PBEsol run on LiNbO3-type LiReO3, neutral Re antisite on the Li site, cell size N_atoms = 40 finished: density of states within about 0.4 eV of the Fermi energy = 0.464 states/eV per atom
HSE12s run on Co6Hf2ZrSi6 [Fmmm, No. 69] finished: density of states within about 0.4 eV of the Fermi energy = 0.280 states/eV per atom
PBEsol run on Sr2NiGe2 [C2/m, No. 12], neutral Ni vacancy, cell size N_atoms = 30 finished: density of states within about 0.4 eV of the Fermi energy = 0.606 states/eV per atom
r2SCAN+SOC run on orthorhombic WP2 finished: density of states within about 0.4 eV of the Fermi energy = 0.173 states/eV per atom
v2-sregTM run on Ti2TaMoCo8 [Pmm2], Zr substituting for Ti (next to 12 Co, 2 Ta and 2 Ti), 1 in 4 finished: density of states within about 0.4 eV of the Fermi energy = 1.388 states/eV per atom, spin polarization around the Fermi energy = -18.19 %, largest single-site spin moment (m_max) = 0.608 μB
HSE03 run on Ag2CuAl [P2/m, No. 10], neutral Cu vacancy, cell size N_atoms = 32 finished: density of states within about 0.4 eV of the Fermi energy = 0.244 states/eV per atom
r2SCAN+rVV10 run on Hf2ZrSeTe5 [P3m1, No. 156], Hf-site Bi (next to 6 Te), site fraction 1/8 finished: density of states within about 0.4 eV of the Fermi energy = 0.227 states/eV per atom
optB88-vdW run on ZrIr7 [Fm-3m, No. 225] finished: density of states within about 0.4 eV of the Fermi energy = 0.760 states/eV per atom
mBEEF run on MnNiSe3 [R-3, No. 148] (remark: not the ground state) finished: density of states within about 0.4 eV of the Fermi energy = 0.507 states/eV per atom, spin polarization around the Fermi energy = 17.80 %, largest single-site spin moment (m_max) = 3.663 μB
GAM run on Mo2CoNi [P4/mmm, No. 123], neutral Co vacancy, cell size N_atoms = 32 finished: density of states within about 0.4 eV of the Fermi energy = 0.933 states/eV per atom, spin polarization around the Fermi energy = 1.41 %, M_tot per cell = 4.605 μB, largest single-site spin moment (m_max) = 1.227 μB
PBEsol run on Si7C3 [I-4m2, No. 119], neutral Si vacancy (site 3 of 4), cell size N_atoms = 50 finished: density of states within about 0.4 eV of the Fermi energy = 0.123 states/eV per atom
vdW-DF-cx run on LiLaSn2 [Cmcm, No. 63], La-site Lu, 25% Lu doping (remark: doubtful: the cells may differ in a second way, such as a distortion that only some of them made, so their differences needn't come from the stated change) finished: density of states within about 0.4 eV of the Fermi energy = 0.295 states/eV per atom